r2SCAN+SOC gives Ta₂IrAl₅ (space group C2/m) (+2.4% uniaxial strain parallel to [010]) an electronic density of states near the Fermi level (within about 0.2 eV) of 0.493 states/eV per atom.